DFT results

| Compound | Case | Functional | Remark | Result |
|---|---|---|---|---|
| orthorhombic Pmc2₁ MgZnO2 with Ga at 1.3×10²¹ cm⁻³ on 6.25% of Mg sites | ordered alloy, periodic array of neutral dopants, at the undoped r2SCAN lattice, no spin-orbit coupling | DFT (r2SCAN) | not checked against measurements | band velocity relative to the undoped band's (corrected for the array's band folding, at the Fermi surface) 0.99; spectral weight kept by the unfolded band (at the Fermi surface) 94 %; share of the band on Ga (at the Fermi surface) 4.5 %; share of the band on the replaced atom before doping (at the Fermi surface) 0.6 % |
| Zn2SnO4 (P4122) with 6.25% W substitution for Zn (1.5×10²¹ cm⁻³) | periodic array of neutral dopants, site beside 6 O, at the undoped r2SCAN lattice, site symmetry 2, no spin-orbit coupling | TASK on r²SCAN geometries | not checked against measurements | band velocity relative to the undoped band's (corrected for the array's band folding, at the Fermi surface) 0.97; spectral weight kept by the unfolded band (at the Fermi surface) 97 %; share of the band on W (at the Fermi surface) 2.3 %; share of the band on the replaced atom before doping (at the Fermi surface) 0.9 % |
| Zn2SnO4 (P4122) with Mo on 25% of the Sn sites (3.1×10²¹ cm⁻³) | periodic array of neutral dopants, at the undoped r2SCAN lattice, no spin-orbit coupling | TASK on r²SCAN geometries | not checked against measurements | band velocity relative to the undoped band's (corrected for the array's band folding, conduction band, at the level that one electron per dopant would reach) 0.87; spectral weight kept by the unfolded band (conduction band, at the level that one electron per dopant would reach) 69 %; share of the band on Mo (conduction band, at the level that one electron per dopant would reach) 16 %; share of the band on the replaced atom before doping (conduction band, at the level that one electron per dopant would reach) 6.4 % |
| cubic ZnS (F-43m) doped with Cl on 3.12% of the S sites (8.0×10²⁰ cm⁻³) | periodic array of neutral dopants, at the undoped r2SCAN lattice, no spin-orbit coupling | HSE06 on r²SCAN geometries | not checked against measurements | band velocity relative to the undoped band's (corrected for the array's band folding, at the Fermi surface) 0.99; spectral weight kept by the unfolded band (at the Fermi surface) 93 %; share of the band on Cl (at the Fermi surface) 3.3 %; share of the band on the replaced atom before doping (at the Fermi surface) 1.8 % |